{"compound": "AgFO", "space_group": "C2/m", "system": "(010) slab, 7.2-Å-thick slab", "method": "r²SCAN", "remark": "doubtful: the cell's symmetry or starting geometry may have kept it from a lower structure", "calculated band gap [eV]": 0.0}
{"compound": "Tl2S2Te", "space_group": "Cmc21", "system": "(110) surface, 17.8 Å film", "method": "mTASK", "calculated band gap [eV]": 1.9}